Computed values

r²SCAN predicts that an N vacancy in a stack of amorphous Ta2O5 sandwiched between TiN(001) electrodes, with an excess of 5.2 O per nm² (in the interfacial atomic layer of the electrode at interface 1, 5 Ti nearest neighbours, areal density 8.6×10¹³ cm⁻²) (remark: one site in one model) has a d_min(Ti–Ti) across the vacancy of 3.15 Å.
r²SCAN gives an N vacancy in a stack of amorphous HfO2 sandwiched between TiN(111) electrodes, with an excess of 5.2 O per nm² (1.1 angstrom beneath interface no. 1 within the electrode, bonding partners 6 Ti, 8.6×10¹³ per square centimetre) (remark: one site in one model) a d_min(Ti–Ti) across the vacancy of 2.85 Å.